antipolar Pbca HfO2 (201) slab in vacuum (8 cation layers), indexed on a 10.0 × 5.2 × 5.0 Å cell, with 6 H2O taken up on each face per 74 Å² cell by r²SCAN+rVV10 (remark: not checked against measurements) → ⟨q_Bader⟩ of cations in cation layer 1 (surface layer = 1, average of both faces) 2.65 e, ⟨q_Bader⟩ of cations in cation layer 2 (surface layer = 1, average of both faces) 2.67 e, ⟨q_Bader⟩ of cations in cation layer 3 (surface layer = 1, average of both faces) 2.66 e, ⟨q_Bader⟩ of cations in cation layer 4 (surface layer = 1, average of both faces) 2.66 e
free-standing rs-ZnO(110) (bulk space group Fm-3m, thickness of 10 cation layers), 2×2 cell, with 3 H2O taken up on each face per 51 Å² cell by r²SCAN+rVV10 (remark: not checked against measurements) → ⟨q_Bader⟩ of cations in cation layer 1 (surface layer = 1, average of both faces) 1.31 e, ⟨q_Bader⟩ of cations in cation layer 2 (surface layer = 1, average of both faces) 1.33 e, ⟨q_Bader⟩ of cations in cation layer 3 (surface layer = 1, average of both faces) 1.32 e, ⟨q_Bader⟩ of cations in cation layer 4 (surface layer = 1, average of both faces) 1.32 e, ⟨q_Bader⟩ of cations in cation layer 5 (surface layer = 1, average of both faces) 1.32 e
a free-standing (101) film of 6 cation layers cut from rutile (P42/mnm) TiO2, 2×1 cell, with 1 × (O replaced by 2 Cl) on each face per 50 Å² cell by r²SCAN+rVV10 (remark: not checked against measurements) → ⟨q_Bader⟩ of cations in cation layer 1 (surface layer = 1, average of both faces) 2.27 e, ⟨q_Bader⟩ of cations in cation layer 2 (surface layer = 1, average of both faces) 2.35 e, ⟨q_Bader⟩ of cations in cation layer 3 (surface layer = 1, average of both faces) 2.36 e